Simulation summary

TiTaMoCo (space group F-43m) / DFT (PBEsol) / bulk modulus: 218 GPa